Computed values

At the PBEsol level, ZnCa₂Sr [P4mm, No. 99] shows a mean density of states in a window of roughly ±0.2 eV centred on EF of 0.981 states/eV per atom, a mean carrier speed at the Fermi energy of 3.062 10⁵ m/s, a Hill shear modulus of 13.85 GPa, an E_Hill of 34.30 GPa, a c11 of 42.68 GPa and a c12 of 9.61 GPa.
According to r2SCAN, AuBa₂P [R3m, No. 160] has a formation energy of -1.03 eV/atom.
According to PBEsol, CsLiGeF6 [P312] (+1.5% biaxial strain in the (0001) plane) (remark: without LO-TO splitting) has an ω_max(Γ) of 580 cm-1.
According to PBEsol, HfIr2In [P4/mmm] has a K0 of 220 GPa.
According to HSE06, BiAlO2S [P4mm] has a calculated direct gap Eg,dir of 4.026 eV.
According to PBEsol, MgCd2ZnO4 [R3m] has a Hill shear modulus of 22.93 GPa, an E_Hill of 64.41 GPa, a c11 of 145.9 GPa, a c12 of 85.94 GPa, a c13 of 88.54 GPa and a c33 of 210.2 GPa.
According to HSE06, PbCs₂F₂Cl₂ [I4/mmm, No. 139] has a lowest optical phonon frequency at Γ (imaginary shown as negative) of -54.40 cm-1.
At the WC level, β-MoB [Cmcm] shows a mean density of states in a window of roughly ±0.2 eV centred on EF of 0.455 states/eV per atom and a mean carrier speed at the Fermi energy of 5.793 10⁵ m/s.
At the PBEsol level, NbTaGe [Fmmm, No. 69] (uniaxial strain ε = -1% along [001]) shows a mean density of states in a window of roughly ±0.2 eV centred on EF of 0.610 states/eV per atom, a strain energy of 1.337 meV/atom and a σ (uniaxial, tension positive) of -2.757 GPa.
At the HSE06 level, CaLiP [P6̄2m, No. 189] (remark: doubtful: it includes the strain energy of another functional's geometry) shows a formation energy of -1.12 eV/atom.
At the r2SCAN level, CsBaP [P4/nmm] shows a lattice constant a of 5.678 Å, a lattice parameter c of 8.130 Å, a D_calc of 3.816 g/cm³ and an average nearest-neighbor distance of 3.426 Å.
According to HSE06, Sn₃Ca₂ [Immm, No. 71] has a formation energy of -0.48 eV/atom.
At the HSE06 level, ordered Hg₀.₂₅Zn₀.₇₅S₀.₇₅Te₀.₂₅ [R3m, No. 160] (uniaxial strain ε = +1.6% along [11̄00]) shows a mean atomic volume of 23.5 Å³ per atom.
According to GFN1-xTB (tight binding), PtTiS₂Se₂ [P3̄m1, No. 164] (at 6 GPa) (remark: doubtful: it relaxed to a cell whose proportions differ from the given one's by over 8%) has a lowest optical phonon frequency at Γ (imaginary shown as negative) of 45.39 cm-1.
According to PBEsol, AlB2-type MgB2 [P6/mmm] (remark: without LO-TO splitting) has an ω_max(Γ) of 692 cm-1.
According to r2SCAN, AlNbTi₂C₂ [P6₃mc, No. 186] has a mean density of states in a window of roughly ±0.4 eV centred on EF of 0.326 states/eV per atom.